* AlAg2Ca6 (No. 71): r2SCAN crystallographic density Dx 2.87 g cm⁻³, energy above the convex hull of competing phases 24 meV/atom, energy of cohesion 2.63 eV per atom, DOS at the Fermi level 0.68 per eV per atom